## SrAuP (I4̄m2, #119), neutral oxygen interstitial (Oᵢ), 30-atom cell, from the pure elements
r2SCAN+D3(BJ)-ATM results
remark: doubtful: it includes the strain energy of another functional's geometry
formation energy: -2.90 eV

## Ag₂CdSnS₄ (Pm, #6), neutral silver self-interstitial (Agᵢ), 32-atom cell, from the pure elements
optB86b-vdW results
remark: doubtful: it includes the strain energy of another functional's geometry
formation energy: 0.53 eV

## NaAgIn₂Te₄ (I4̄, #82), neutral antisite silver on the indium sublattice (Ag_In) (site 2 of 2), 32-atom cell, from the pure elements
LDA results
remark: doubtful: it includes the strain energy of another functional's geometry
formation energy: 2.00 eV

## TiAlNb₂C₄ (P1̄, #2), neutral titanium vacancy (V_Ti), 32-atom cell, from the pure elements
PBEsol results
formation energy: 7.85 eV

## Y₃Sc₅N₈ (Pm, #6), neutral scandium vacancy (V_Sc) (site 1 of 5), 32-atom cell, from the pure elements
SevenNet-0 (machine-learned potential) results
formation energy: 8.34 eV

## In₅Ga₂P₅As₂ (Cm, #8), neutral antisite gallium on the indium sublattice (Ga_In) (site 3 of 5), 42-atom cell, from the pure elements
r2SCAN+D3(BJ)-ATM results
remark: doubtful: it includes the strain energy of another functional's geometry
formation energy: -0.11 eV

## PdAuIn₄ (P4/mmm, #123), neutral antisite gold on the palladium sublattice (Au_Pd), 24-atom cell, from the pure elements
r2SCAN+D3(BJ)-ATM results
formation energy: 0.58 eV

## Ag₂SnSe₃ (Fdd2, #43), neutral silver vacancy (V_Ag) (site 3 of 3), 24-atom cell, from the pure elements
BLYP+D3(BJ) results
remark: doubtful: it includes the strain energy of another functional's geometry
formation energy: -0.01 eV